Calculations on LaZrCu2Ga2 (space group P-6m2) with r2SCAN (remark: doubtful: two programs disagree under PBEsol) yield an intraband plasma energy for polarisation parallel to the c axis of 2.009 eV.

With SOGGA, we obtain for Ta₆CN₅ (space group P-6m2) a formation enthalpy of -1.2 eV/atom.